{"formula": "wurtzite GaN", "sg": "P63mc", "case": "Fe on Ga's site next to Sc on Ga's site, charge 0, spin 5/2, about C1 symmetry, nucleus: Ga with 4 N at 1.94 to 1.95 Å, 3.16 Å from the atom with the most spin, mean of 2 alike", "xc": "DD-PBE0 on HSE06 geometries", "⁶⁹Ga quadrupolar coupling constant CQ [MHz]": 2.73, "local spin population from Voronoi analysis [electrons]": 0.010}
{"formula": "monoclinic Ga₂O₃", "case": "iridium-on-gallium substitution (Ir_Ga), charge +1, spin 1/2, on the Ga site with 6 O at a mean 2.00 Å, about Cs symmetry, nucleus: Ga with 6 O at 1.91 to 2.14 Å, 3.13 Å from the atom with the most spin, mean of 2 alike", "xc": "HSE06", "⁶⁹Ga quadrupolar coupling constant CQ [MHz]": 11.1, "asymmetry parameter of the electric-field-gradient (EFG) tensor": 0.63, "local spin population from Voronoi analysis [electrons]": 0.002, "site-projected net spin of s character (PAW sphere) [electrons]": 0.001, "p contribution to the site's PAW-sphere spin magnetisation [electrons]": 0.001}
{"formula": "bixbyite In₂O₃", "sg": "Ia3̄, no. 206", "case": "molybdenum–gallium defect pair (Mo_In–Ga_In), charge +1, spin 1, on the In site with 6 O at a mean 2.18 Å and the In site with 6 O at a mean 2.19 Å, about C1 symmetry, nucleus: Ga with 6 O at 2.00 to 2.24 Å, part of the defect, 3.35 Å from the atom with the most spin", "xc": "r2SCAN on HSE06 geometries", "⁶⁹Ga quadrupolar coupling constant CQ [MHz]": 17.7, "local spin population from Voronoi analysis [electrons]": 0.012}
{"formula": "4H-SiC", "sg": "P6₃mc, no. 186", "case": "scandium–gallium defect pair (Sc_Si–Ga_Si), 4H polytype, charge -1, spin 1/2, on the hexagonal site of Si and the quasi-cubic site of Si, about Cs symmetry, nucleus: Ga with 4 C at 1.98 to 2.00 Å, part of the defect, 2.0 Å from the atom with the most spin", "xc": "r2SCAN on HSE06 geometries", "⁶⁹Ga quadrupolar coupling constant CQ [MHz]": 15.7, "local spin population from Voronoi analysis [electrons]": 0.003}
{"formula": "InGaZnO4", "sg": "P2/m", "case": "Li on Zn's site next to Sn on Ga's site, Ga and Zn ordered in rows, charge +1, spin 1/2, about C1 symmetry, nucleus: Ga with 5 O at 1.85 to 2.12 Å, 1.97 Å from the atom with the most spin", "xc": "r2SCAN on HSE06 geometries", "⁶⁹Ga quadrupolar coupling constant CQ [MHz]": 18.4, "local spin population from Voronoi analysis [electrons]": -0.009}
{"formula": "rutile SnO2", "sg": "P42/mnm", "case": "Ga on Sn's site next to Ta on Sn's site, charge +1, spin 1/2, about Cs symmetry, nucleus: Ga with 5 O at 1.94 to 2.16 Å, part of the defect, 2.16 Å from the atom with the most spin", "xc": "DD-PBE0 on HSE06 geometries", "⁶⁹Ga quadrupolar coupling constant CQ [MHz]": 24.2, "local spin population from Voronoi analysis [electrons]": -0.007}
{"formula": "monoclinic ZrO₂", "sg": "P2₁/c, no. 14", "case": "tantalum–gallium defect pair (Ta_Zr–Ga_Zr), charge +1, spin 1/2, about C1 symmetry, nucleus: Ga with 6 O at 1.91 to 2.15 Å, part of the defect, 2.15 Å from the atom with the most spin", "xc": "r2SCAN on HSE06 geometries", "remark": "a lower, rearranged state exists", "⁶⁹Ga quadrupolar coupling constant CQ [MHz]": 20.1, "local spin population from Voronoi analysis [electrons]": -0.008}